Simulation summary

Ag1 Ge1 In1 Se4 (space group I-4, #82); r2SCAN50; calculated lowest direct band-gap energy E_dir: 4.257 eV